tetragonal GaW2Ti [P4/mmm, no. 123]; r²SCAN-L; near-Fermi-level density of states (DOS, window half-width ≈ 0.2 eV): 0.513 states/eV per atom; average band velocity magnitude at E_F: 4.858 10⁵ m/s
fluorite-type CoSi2 [Fm-3m]; DFT (r2SCAN); near-Fermi-level density of states (DOS, window half-width ≈ 0.2 eV): 0.325 states/eV per atom; average band velocity magnitude at E_F: 7.856 10⁵ m/s; Drude plasma energy ħω_p averaged over directions: 6.533 eV; orientation-averaged ρλ product: 9.397 10⁻¹⁶ Ω m²; vs lab value: plasma energy 5.8 eV (optical)
tetragonal CuAuNi2 [P4/mmm, no. 123]; r²SCAN+SOC; near-Fermi-level density of states (DOS, window half-width ≈ 0.2 eV): 0.874 states/eV per atom; largest single-site spin moment (m_max): 0.564 Bohr magnetons; largest absolute orbital contribution to an atom's magnetic moment: 0.036 Bohr magnetons
orthorhombic CuPtLa2 [Amm2, no. 38]; DFT-PBEsol; near-Fermi-level density of states (DOS, window half-width ≈ 0.2 eV): 0.952 states/eV per atom; average band velocity magnitude at E_F: 3.483 10⁵ m/s
cubic Sc4PSe3 [Pm-3m, no. 221], ε_biax = +1% in the (111) plane; TM (remark: doubtful); near-Fermi-level density of states (DOS, window half-width ≈ 0.2 eV): 0.477 states/eV per atom
BaAgCuAs2 [I-4m2]; DFT-PBEsol; near-Fermi-level density of states (DOS, window half-width ≈ 0.2 eV): 0.421 states/eV per atom; Drude plasma energy ħω_p averaged over directions: 3.192 eV; intraband plasma frequency ω_p (E ∥ ab): 3.200 eV; c-axis Drude plasma frequency: 3.174 eV; orientation-averaged ρλ product: 22.96 10⁻¹⁶ Ω m²; (ρλ)_ab: 23.81 10⁻¹⁶ Ω m²
YSn2N3 [I4/mmm]; MS0; near-Fermi-level density of states (DOS, window half-width ≈ 0.2 eV): 0.290 states/eV per atom
hexagonal In2Cu3Ge [P6/mmm, no. 191], cell parameters taken from Ni3In2Ge; DFT-PBEsol; near-Fermi-level density of states (DOS, window half-width ≈ 0.2 eV): 0.366 states/eV per atom
trigonal CuCd2Pt3 [P-3m1, no. 164]; HSEsol; near-Fermi-level density of states (DOS, window half-width ≈ 0.2 eV): 0.416 states/eV per atom
rhombohedral PtRh3La2 [R-3m, no. 166]; revTPSS; near-Fermi-level density of states (DOS, window half-width ≈ 0.2 eV): 0.573 states/eV per atom
monoclinic Zn3AgLa2 [Cm, no. 8]; DFT (r2SCAN); near-Fermi-level density of states (DOS, window half-width ≈ 0.2 eV): 0.799 states/eV per atom; Drude plasma energy ħω_p averaged over directions: 3.482 eV; orientation-averaged ρλ product: 15.51 10⁻¹⁶ Ω m²
tetragonal FeSr2O2F2 [I4/mmm, no. 139], ε = -3.6% along [110], all other strain components zero; DFT-PBEsol; near-Fermi-level density of states (DOS, window half-width ≈ 0.2 eV): 0.329 states/eV per atom; spin polarization P close to the Fermi level: -61.18 %; largest single-site spin moment (m_max): 2.389 Bohr magnetons
tetragonal GaCa2Sr [P4/mmm, no. 123]; DFT (LDA); near-Fermi-level density of states (DOS, window half-width ≈ 0.2 eV): 0.996 states/eV per atom
cubic SnMoNb6 [Pm-3, no. 200]; hybrid DFT (HSE06) (remark: doubtful); near-Fermi-level density of states (DOS, window half-width ≈ 0.2 eV): 0.565 states/eV per atom
MgMnNi4Au2N2 [I4/mmm]; PBEsol+SOC (remark: not the ground state); near-Fermi-level density of states (DOS, window half-width ≈ 0.2 eV): 0.559 states/eV per atom; largest single-site spin moment (m_max): 3.139 Bohr magnetons; largest absolute orbital contribution to an atom's magnetic moment: 0.025 Bohr magnetons
tetragonal ZnAuPtTi [I-4m2, no. 119]; mBEEF; near-Fermi-level density of states (DOS, window half-width ≈ 0.2 eV): 0.653 states/eV per atom; average band velocity magnitude at E_F: 4.665 10⁵ m/s
tetragonal LiAu3Y4 [P4/mmm, no. 123], ε_biax = +2.4% in the (001) plane; hybrid DFT (HSE06); near-Fermi-level density of states (DOS, window half-width ≈ 0.2 eV): 0.505 states/eV per atom; E(ε) − E(0): 11.71 meV atom⁻¹; mean in-plane stress σ_∥ (positive = tensile): 2.929 GPa
AuAg3In2 [Pm]; hybrid DFT (HSE06); near-Fermi-level density of states (DOS, window half-width ≈ 0.2 eV): 0.205 states/eV per atom
cubic AgPdSrBa [F-43m, no. 216]; DFT (r2SCAN); near-Fermi-level density of states (DOS, window half-width ≈ 0.2 eV): 0.560 states/eV per atom; average band velocity magnitude at E_F: 5.431 10⁵ m/s; Drude plasma energy ħω_p averaged over directions: 4.139 eV; orientation-averaged ρλ product: 17.68 10⁻¹⁶ Ω m²
Lu2Mn3Fe [R-3m]; DFT-PBEsol; near-Fermi-level density of states (DOS, window half-width ≈ 0.2 eV): 1.084 states/eV per atom; spin polarization P close to the Fermi level: 30.32 %; elastic tensor component C11: 119.4 GPa; elastic tensor component C12: 128.7 GPa; elastic tensor component C13: 110.7 GPa; elastic tensor component C33: 244.0 GPa
Ta2N [P-31m]; rMS-RPBEl; near-Fermi-level density of states (DOS, window half-width ≈ 0.2 eV): 0.325 states/eV per atom
hexagonal AgYGe [P6_3mc, no. 186]; DFT (r2SCAN); near-Fermi-level density of states (DOS, window half-width ≈ 0.2 eV): 0.116 states/eV per atom
tetragonal PtTa7 [I4/mmm, no. 139], [100] axis strained uniaxially by -1.5%; DFT (r2SCAN); near-Fermi-level density of states (DOS, window half-width ≈ 0.2 eV): 0.672 states/eV per atom; E(ε) − E(0): 2.773 meV atom⁻¹; uniaxial stress (tension positive): -3.245 GPa
V2AlC MAX phase [P63/mmc], +4.5% uniaxial strain along [1-100]; SCAN+rVV10; near-Fermi-level density of states (DOS, window half-width ≈ 0.2 eV): 0.566 states/eV per atom; E(ε) − E(0): 22.14 meV atom⁻¹; uniaxial stress (tension positive): 12.37 GPa